Simulation summary

r2SCAN meta-GGA predicts that beta-tin Si (I41/amd) (-1.2% uniaxial strain along [110]) (remark: without LO-TO splitting) has a highest zone-center phonon of 337 cm-1. In experiments on unstrained Si (Fd-3m), the highest zone-centre phonon is 520 cm⁻¹ (Raman scattering). r2SCAN meta-GGA gives GaAl2Sb2As (P3m1) (+3% biaxial strain in the (10-10) plane) (remark: without LO-TO splitting) a highest zone-center phonon of 335 cm-1. GGA-PBEsol gives Ge2ZrSnO6 (Fm-3m) (remark: without LO-TO splitting) a highest zone-center phonon of 874 cm-1. SevenNet-l3i5 (machine-learned potential) gives CaOsO3 (I4/mcm) (remark: without LO-TO splitting) a highest zone-center phonon of 720 cm-1.